Calculated properties

At the r2SCAN meta-GGA level, diffusion of interstitial H in zinc-blende ZnS in F-43m (charge state +1) shows a ΔE_m for 3D migration of 0.62 eV.
According to r2SCAN meta-GGA, a (100) slab of YbNi in Pnma (terminated by Yb over Ni) has a work function of 2.5 eV.
At the r2SCAN with HSE06 band edges level, a native Al interstitial (Al_i) in ordered In0.5Al0.5N in Pna2_1 (in equilibrium with the host's decomposition products) (remark: further charges may be stable) shows a defect formation enthalpy with the Fermi energy at midgap of 4.40 eV.
At the r2SCAN meta-GGA level, a (100) slab of RbCuCl3 in C2/c (terminated by RbCl over Cl) shows a γ_surf of 0.1 J m⁻².
At the r2SCAN meta-GGA level, a (011) slab of NaAg3O2 in Ibam (terminated by half a layer of Na over O) shows a depth of empty surface states below the conduction band minimum of 0.26 eV and a direction-averaged surface stress (tensile positive) of 1.1 N/m.
At the r2SCAN+U level, a (010) slab of Y2V2O7 in P-1 (terminated by O over O and YV) shows a magnetization integrated within the sphere around each topmost V atom of 1.30 μB.
According to r2SCAN+rVV10, a (101) slab of Rb2AgCl3 in Pnma (terminated by Rb over Cl, Cl and Cl) has an occupied surface-state level above the bulk VBM of 0.22 eV and a direction-averaged surface stress (tensile positive) of -0.1 N/m.
At the r2SCAN with HSE06 band edges level, a Ge vacancy defect (VGe) in chalcopyrite ZnGeP2 in I-42d (at the allowed chemical potentials that minimize its formation energy) (remark: further charges may be stable) shows a defect formation energy of the +2 charge state for E_F at the valence band edge of 1.42 eV, a defect formation energy of the +1 charge state for E_F at the valence band edge of 1.64 eV, a defect formation energy of the 0 charge state for E_F at the valence band edge of 1.98 eV, a defect formation energy of the -1 charge state for E_F at the valence band edge of 4.03 eV, a defect formation energy of the -2 charge state for E_F at the valence band edge of 5.32 eV and a defect formation energy of the -3 charge state for E_F at the valence band edge of 6.97 eV.
According to HSE06 hybrid DFT, Te vacancy in Ag2MgSiTe4 in I-42m (remark: further charges may be stable) has a (2+/+) defect level above the top of the valence band of 0.23 eV, a (2+/+) defect level below the bottom of the conduction band of 1.19 eV, a (+/0) defect level above the top of the valence band of 0.46 eV and a (+/0) defect level below the bottom of the conduction band of 0.96 eV.
At the HSE06 hybrid DFT level, N on S's site next to a vacancy of Mo in 2H-MoS2 in P63/mmc (remark: the host may rearrange around N_S–v_Mo(-2); the host may rearrange around N_S–v_Mo(-3); N_S–v_Mo(-3) may not be converged; N_S–v_Mo can rearrange into a lower defect) shows a (2−/3−) defect level above the top of the valence band of 1.31 eV and a (2−/3−) defect level below the bottom of the conduction band of 0.13 eV.
According to r2SCAN meta-GGA, the (110) surface of Ir3Si in I4/mcm (ending in Ir2Si2 over Ir) has a work function of 5.0 eV.
At the HSE06 hybrid DFT level, a (010) slab of Ba4FeRuO8 in Cmmm (terminated by Ba2O2 over FeRuO4, from the bulk band edges) shows a VBM depth below vacuum of 3.8 eV.
At the r2SCAN with HSE06 band edges level, a Tm vacancy defect (VTm) in RbTmO2 in R-3m shows a ZPL position for electron capture by a center of charge -2 of 3.07 eV, a Franck–Condon shift for electron capture at charge -2 of 1.03 eV, an average phonon energy for electron capture in charge state -2 of 37 meV, a lower-bound Huang-Rhys factor for capture of an electron by the defect with charge -2 of 27.7, a classical NMP barrier (e⁻ capture, initial charge state -2) of 1.00 eV and a luminescence band maximum for radiative capture of an electron by the defect with charge -2 of 2.04 eV.
According to r2SCAN with HSE06 band edges, a Hf vacancy defect (VHf) in Hf2(CN2)N2 in P-3m1 has a (3−/4−) defect level above the top of the valence band of 1.71 eV and a (3−/4−) defect level below the bottom of the conduction band of 1.83 eV.
At the HSE06 hybrid DFT level, the Ti–Y complex (TiZr–YZr) in baddeleyite (ZrO2) (remark: the host may rearrange around Ti_Zr–Y_Zr(+1); the host may rearrange around Ti_Zr(+2); the host may rearrange around Y_Zr(+1)) shows a binding energy (energy released on pairing) for Fermi level at the host's own trapped hole's level of 0.17 eV.
According to r2SCAN meta-GGA, a (001) slab of NdNi2In in Pmma (terminated by In over Nd) has an outward displacement of the outermost In atoms relative to the slab centre of -0.06 Å.
At the r2SCAN+rVV10 level, a random alloy of PbS0.257Te0.743 in Fm-3m shows an E_f of -0.5 eV atom⁻¹.
According to HSE06 hybrid DFT, the C–Zn complex (CP–ZnIn) in InP (remark: C_P–Zn_In(+2) can rearrange into a lower defect; the host may rearrange around C_P–Zn_In(+2)) has a net magnetic moment of the defect with charge +2 of 0 μB.
According to r2SCAN+rVV10, a random alloy of MoSeS in P6_3/mmc has an E_f of -0.9 eV atom⁻¹.
At the r2SCAN meta-GGA level, a (001) slab of wollastonite-type CaGeO3 (terminated by O over Ca and GeO) shows an outward displacement of the outermost O atoms relative to the slab centre of -0.18 Å.
According to r2SCAN+rVV10 with HSE06 band edges, a W vacancy defect (VW) in WSeS in P-3m1 has a no. of unpaired electrons for defect charge 0 of 0.00, a no. of unpaired electrons for defect charge -1 of 1, a no. of unpaired electrons for defect charge -2 of 0.00 and a no. of unpaired electrons for defect charge -3 of 1.
According to r2SCAN+rVV10, TlGa2PaCl8 in P2/m has a shortest Pa–Cl distance of 2.52 Å, a shortest Ga–Cl distance of 2.61 Å and a shortest Tl–Cl distance of 3.18 Å.
According to r2SCAN meta-GGA, a (21-30) slab of 2H-AgInO2 in P6_3/mmc (terminated by AgO2 over 2 In, from the bulk band edges) has an E_vac − E_CBM of 4.6 eV.
According to r2SCAN meta-GGA, a (01-12) slab of Ba3CdTa2O9 in P-3m1 (terminated by half a layer of O over BaTa, from the bulk band edges) has an E_vac − E_CBM of 1.7 eV.